Calculated properties

SbO2(OH) in P-1
functional: r2SCAN+D4
cell volume per atom: 11.3 A^3/atom

Ba₂YInO₃ in P4/nmm, #129
functional: r²SCAN
cell volume per atom: 23.0 A^3/atom